First-principles data

DFT (PBEsol) predicts that oxygen atoms inserted at random interstitial positions in nickel disilicide (Fm-3m) (defect-to-lattice-site ratio 2.9:100) has a typical spacing from one oxygen atom to the closest other oxygen atom of 4.38 Å, a typical interatomic distance from oxygen to the closest nickel atom of 1.90 Å, a typical interatomic distance from oxygen to the closest silicon atom of 1.69 Å, a typical spacing from one nickel atom to the closest other nickel atom of 3.72 Å, a typical interatomic distance from nickel to the closest silicon atom of 2.30 Å and a typical spacing from one silicon atom to the closest other silicon atom of 2.62 Å.